{"compound": "alpha-AlF3", "space_group": "No. 167", "method": "PBEsol", "remark": "doubtful", "Poisson's ratio (Hill average)": -0.010}
{"compound": "zinc-blende ZnS", "space_group": "F-43m", "method": "r²SCAN+D3(BJ)", "hole mass (harmonic mean over directions) [m_e]": 0.399, "experiment": "hole mass = 0.59 m_e (zincblende, 300 K)"}
{"compound": "TaWMoC2", "space_group": "R3m", "method": "PBEsol", "lowest optical phonon at the zone centre (negative if imaginary) [cm⁻¹]": 101.6}
{"compound": "chalcopyrite LiGaTe2", "method": "PBEsol", "elastic constant C44 [GPa]": 18.40, "Poisson's ratio (Hill average)": 0.316, "longitudinal speed of sound in a polycrystal [km/s]": 3.132, "transverse speed of sound in a polycrystal [km/s]": 1.626, "elastic Debye temperature [K]": 175.6}
{"compound": "GaBNP", "space_group": "No. 156", "system": "(0001)-plane biaxial strain: +1.2%", "method": "TPSS", "mean electron mass [m_e]": 0.22}
{"compound": "NaCl-type SrTe", "system": "(111)-plane biaxial strain: +2.4%", "method": "PBEsol", "shear modulus (Hill average) [GPa]": 20.71, "Young's modulus (Hill average) [GPa]": 51.12, "energy relative to the unstrained cell [meV/atom]": 7.018, "mean in-plane stress, positive in tension [GPa]": 1.286, "Poisson's ratio (Hill average)": 0.234}
{"compound": "L21 ZrNi2In", "method": "PBEsol", "bulk modulus [GPa]": 157}
{"compound": "ordered Sn0.25Si0.75", "space_group": "No. 156", "system": "(0001)-plane biaxial strain: +1%", "method": "PBE", "volume [Å³/atom]": 24.3}